{"compound": "hydroxylated anatase TiO2(001) surface (4.7 terminal OH/nm²)", "system": "C atom (in C7H20NSi, which has no bond to the surface; bonded to 3 H and C; 2.3 Å above the adsorbate-free surface's top heavy atom) of reacted SiMe3(NEt2) (turned into C7H20NSi (with H from the slab, with no bond to the surface)), 0.78 nm⁻² coverage", "method": "r2SCAN ΔSCF on r2SCAN+rVV10 geometries", "remark": "its lab check passed, but had no case like this; the real surface's full reconstruction is left out; other products may be lower", "core-level C 1s binding energy (from the vacuum level of the adsorbate-free surface, calibrated to one measured line) [eV]": 290.76}
{"compound": "O vacancy near the o-HfO2(100)/a-SiO2 interface", "system": "5.8 Å into the orthorhombic HfO2 from interface 1, total charge +1, reaction: H in the O vacancy → the vacancy + H on a nearby anion", "method": "DFT-HSE06", "remark": "one path at one site in one model; not checked against measurements", "forward barrier [eV]": 2.87, "reverse barrier [eV]": 0.08, "reaction energy (final less initial state) [eV]": 2.79}
{"compound": "vanadium aluminum carbide (V2AlC)", "space_group": "#194", "system": "N bound to the V vacancy, N coordinated by 3 Al and 2 V, vacancy formation energy included, N from NH3 releasing H2, removed V referenced to elemental V", "method": "RPBE on rescaled r2SCAN geometries", "remark": "not checked against measurements", "solution energy (without zero-point energy) [eV]": 4.00, "solution energy (with zero-point energy from r2SCAN) [eV]": 3.60}
{"compound": "a shorted capacitor of polar (Pca21) ZrO2 (001) between W(110) electrodes", "system": "8 cation planes thick, bcc W strained to fit the film, abrupt single-domain model, polarization counted from cubic fluorite, with 1 O added for each outermost cation at its top interface, polarized away from the top interface", "method": "RPBE on r2SCAN+rVV10 geometries", "remark": "not checked against measurements", "out-of-plane electric field in the film (negative if it opposes the polarization) [MV/cm]": 0.4}